Simulation summary

According to r2SCAN, ordered K0.5Rb0.5CdIrCl6 in C2 has an alloy formation enthalpy from the P312 parent compounds RbCdIrCl6 and KCdIrCl6 of 1.563 meV/atom.